Calculated properties

According to DFT (r2SCAN), AgTlLi2Cl6 (space group R3, no. 146) has a mean atomic volume of 22.3 A^3/atom. At the DFT (r2SCAN) level, Nb2PtZn3 (space group P63/mmc) shows an ε_2^inter(3 eV) of 14 and an ε_2^inter(5 eV) of 5.6. According to DFT (r2SCAN), Pt2NiTi (space group I4/mmm, no. 139) has a d_NN(Ni–Pt) of 2.69 Å and a d_NN(Ti–Pt) of 2.69 Å. According to DFT (r2SCAN), RuRb3O5 (space group P3121, no. 152) has a net magnetization of 0.04 Bohr magnetons per atom. At the DFT (r2SCAN) level, In4RhLa (space group Cmcm, no. 63) shows a shear modulus of 33.7 GPa, an elastic modulus of 88.0 GPa, a Poisson's ratio (μ) of 0.31, a mass density of 8.17 g/cm^3, a bulk modulus of 75.5 GPa and an elastic anisotropy index Aᵁ of 0.58. According to r²SCAN+rVV10, C10H18CaCl2F2N2O4 (space group P21, no. 4) has a mean Bader charge on fluorine atoms of -0.69 e. According to r²SCAN+rVV10 shifted to the HSE06 gap, C12H11ClO (space group Cc, no. 9) has a real part of the refractive index for E ∥ c at 589 nm of 1.58, a n(589 nm) for E ⊥ bc of 2.19 and a real part of the refractive index for E ∥ b at 589 nm of 2.23. At the DFT (r2SCAN) level, MgSc2S (space group R-3m, no. 166) shows a L* (CIELAB colour) of 77, a CIELAB red-green coordinate a* of -2, a b* of -2 and a colour coordinate C* (CIELAB) of 3. At the r²SCAN+U shifted to the HSE06 gap level, NiZnSr3O6 (space group R-3c, no. 167) shows a n_∞ of 2.14, an electronic part of the relative permittivity (ε_el) of 4.59, a n(589 nm) of 2.26, a birefringence in the long-wavelength limit of 0.092, an optical birefringence at 589 nm of 0.116 and an Abbe value of 11. According to DFT (r2SCAN), RhCrAs2 (space group Pmc21, no. 26) has a d_NN(Cr–As) of 2.45 Å and a d_NN(Rh–As) of 2.47 Å. At the DFT (r2SCAN) level, Mn2Co4Zn3 (space group P-3m1) shows a worst-axis ρ_0λ of 12.4 ×10⁻¹⁶ Ω m² and a current spin polarization of 67 %. According to DFT (r2SCAN), Ba2P2O7 (space group P1) has a stiffness coefficient c44 of 32.7 GPa, a stiffness coefficient c55 of 21.7 GPa, a stiffness coefficient c66 of 41.8 GPa, a stiffness coefficient c14 of -2.4 GPa, a stiffness coefficient c15 of -7.9 GPa and a stiffness coefficient c16 of 4.1 GPa. According to r²SCAN+rVV10, C17H15NO5 (space group P-1, no. 2) has a hole mass 5° off the a-axis of 8.3 m₀ and a hole band mass in a direction inclined at 12° to [001] of 48 m₀. According to r²SCAN+rVV10, C7H5ONS (space group P21, no. 4) has a size of the N NMR quadrupolar coupling C_Q of 3.05 MHz, a highest zero-field quadrupole resonance frequency of the N nuclei of 2.55 MHz, an EFG V_zz (S) of 20.5 ×10²¹ V/m², an EFG asymmetry (S) of 0.70, a size of the S NMR quadrupolar coupling C_Q of 34.4 MHz and a highest zero-field quadrupole resonance frequency of the S nuclei of 18.5 MHz. According to r²SCAN+U, Sr2NiOsO6 (space group R-3) has a calculated VBM-to-CBM gap of the insulating spin channel of 2.20 eV. According to r²SCAN+rVV10, AgAcTeSe (space group R-3m, no. 166) has a Te 5s-band center vs. VBM (occupied states) of -10.66 eV, a 5p-projected electron count per Te site in the occupied bands of 4.7, a Te 5p-band center vs. VBM (occupied states) of -2.19 eV, a 4p-projected electron count per Se site in the occupied bands of 4.5 and a Se 4p-band center vs. VBM (occupied states) of -1.94 eV. At the DFT (r2SCAN) level, Y2GaAl3 (space group Pmm2) (remark: metallic, and in good metals electrons carry most of the heat) shows a bulk/shear modulus ratio of 1.29, a longitudinal wave velocity of 6.01 km s⁻¹, a shear sound velocity of 3.71 km s⁻¹, a mean sound speed of 4.09 km s⁻¹, a Debye temperature θ_D of 443 K and a minimal lattice thermal conductivity (k_min) of 0.99 W/m·K. According to r²SCAN+rVV10, OsO2F3 (space group Pc, no. 7) has a mean Bader charge on osmium atoms of 2.90 e, a mean Bader charge on oxygen atoms of -0.57 e and a mean Bader charge on fluorine atoms of -0.59 e. According to DFT (r2SCAN), Zn5AuRh6 (space group Immm, no. 71) has a L* (CIELAB colour) of 79, a CIELAB red-green coordinate a* of 0.00, a b* of 0.00 and a colour coordinate C* (CIELAB) of 1. At the r²SCAN + SOC level, Pt(NH3)2(NO2)2 (space group C2/m) shows a r2SCAN band gap with spin-orbit coupling of 2.35 eV. At the r²SCAN+U level, W3Bi17O33 (space group P1, no. 1) shows an incompressibility of 48 GPa. At the DFT (r2SCAN) level, Co28Al (space group I-43m) shows a magnetization of 1.84 T and a degree of spin polarisation at the Fermi energy of -56 %. According to r²SCAN+rVV10, AgTlKBr5 (space group C2/c, no. 15) has a d_NN(Ag–Br) of 2.59 Å, a d_NN(Tl–Br) of 2.60 Å and a d_NN(K–Br) of 3.22 Å. At the DFT (r2SCAN) level, AuSnIrS3 (space group Cmcm) shows a mean Bader charge on gold atoms of -0.19 e, a mean Bader charge on tin atoms of 1.26 e, a mean Bader charge on iridium atoms of 0.64 e and a mean Bader charge on sulfur atoms of -0.57 e.